Calculated properties

compound, case, theory, remark, "ε(+2/+1) − E_VBM, a-ZrO2 [eV]"
O vacancy near the amorphous ZrO2/amorphous Al2O3 interface, "within non-crystalline Al2O3, 0.1 Å from interface no. 1", TASK, one site in one model; a metastable level in HSE06; includes a wider rearrangement of the stack; a lower structure may be missing; the same calculation in HSE06 missed its lab check, 4.40